formula  symmetry  case  method  remark  result
CsTcCl6  R-3m  -  LDA  -  formation enthalpy -1.3 eV per atom
ordered Hf0.25Zr0.75P  P-6m2  P-6m2 order with 20% unlike pairs  PBEsol  -  formation enthalpy -1.5 eV per atom
Pd2AlGe  P21/c  -  PBEsol  -  formation enthalpy -0.7 eV per atom
MnFeGe  P63/mmc  at 6 GPa  OFR2  -  net spin moment 0.9 μ_B/atom
In3S4  Fd-3m  +2% biaxial strain in the (001) plane, other dimensions held  TASK  -  N(E) within ~0.4 eV of E_F 0.338 states/eV per atom
ordered SnSe0.75Te0.25  -  atomically thin sheet  HSEsol  doubtful  CBM effective mass 0.10 m_0
MoRu3Ni2  Amm2  -1% uniaxial strain along [100]  HSE06  -  theoretical band gap 0.0 eV
InSeO3F  P-1  -  B1WC  -  theoretical direct gap E_g,dir 5.083 eV